breaking of the silicon-silicon bond in Si(SiH3)F2-SiH3 (a molecular model of silicon) by the H2F3⁻ ion in water, associative pathway, 3 additional explicit waters, etchant concentration 1 mol/L
functional: ωB97M-V/SMD//B3LYP-D4
remark: this method missed its lab check; no saddle was found, so a constrained structure stands in for it
electronic energy of TS1 (Si–F bond formation and H transfer) relative to the separated reactants: -29.1 kJ mol⁻¹
ΔE‡_elec (separated reactants → TS2, Si–Si bond rupture): 6.7 kJ mol⁻¹